Computed values

r²SCAN-D4//ωB97X-D3(BJ) predicts that the gas-phase electron-impact dissociative ionization e + MoBr(CO)3 → Mo(CO)3⁺ + Br + 2e (remark: not checked against measurements) has a 0 K thermochemical threshold energy of 11.32 eV.
PBE0-D3(BJ)//ωB97X-D3(BJ) predicts that the gas-phase dissociative electron attachment e⁻ + RuCpEt(CO)2 → RuCp(CO)2⁻ + C2H5 (remark: not checked against measurements) has a 0 K thermochemical threshold energy of 0.35 eV.
CCSD(T)//ωB97X-D3(BJ) predicts that I atom elimination from GeI2 upon gas-phase electron capture to leave the GeI⁻ anion (remark: not checked against measurements) has a 0 K thermochemical threshold energy of 1.07 eV.
CCSD(T)//ωB97X-D3(BJ) gives the gas-phase dissociative electron attachment e⁻ + AsH2(OtBu) → AsH2 + OtBu⁻ (remark: not checked against measurements) a 0 K thermochemical threshold energy of 0.98 eV.